Calculated properties

IrRu in Pmma, No. 51, (001) slab, 18.8 Å film / hybrid DFT (HSE06) / work function φ: 5.31 eV
In₂Ni in Fddd, No. 70, (010) slab, 11.7 Å film / DFT-PBEsol / work function φ: 4.11 eV
CaGe₃V in P6₃/mmc, No. 194, (101̄0) slab, 15.9 Å film / DFT (LDA) / work function φ: 4.11 eV
AgLa₂Si₃ in P6̄m2, No. 187, (112̄0) slab, 6.3 Å film / hybrid DFT (HSE06) / work function φ: 3.78 eV